Y7ScO12 (space group C2/c), neutral scandium vacancy, under scandium-rich conditions by r²SCAN -> E_form 14.23 eV
ordered Ba1.5Ca0.5Si (space group Ibam), (1 1 0) facet, a half-occupied layer of Ba termination above Ba by r²SCAN -> computed surface band gap 0.04 eV
zinc-blende InP (space group F-43m), Ta on In's site, in the growth that favours it most by r2SCAN+rVV10 with HSE06 band edges -> formation energy with the Fermi level at midgap 2.64 eV
HfTeO5 (space group C2/c), (1 1 -2) facet, 2 O termination above O, from the bulk band edges by HSE -> ionization energy 8.42 eV
Sc2O3 (space group R-3c), (10-11) surface, ending in O over Sc, from the bulk band edges by HSE -> E_vac − E_CBM 1.34 eV
MgB2O4 (space group C2/c), (4 0 -1) facet, O termination above BO, from the bulk band edges by r²SCAN -> ionization energy 7.79 eV
CaC2O4 (space group Pmna), hydrogen interstitial by r2SCAN with HSE06 band edges -> zero-phonon transition energy for hole capture by the q = 0 defect 3.14 eV, E_rel (h⁺ capture at q = 0) 1.20 eV, average phonon energy for hole capture in charge state 0 148 meV, lower bound on the Huang–Rhys factor S for hole capture in charge state 0 8.1, classical barrier height Eb for nonradiative h⁺ capture at q = 0 0.78 eV, peak emission energy Eem for hole capture at charge 0 (if radiative) 1.93 eV
RbNaTiO3 (space group C2/c), (0 1 0) facet, Rb termination above O by r²SCAN -> azimuthally averaged tensile surface stress 0.3 N/m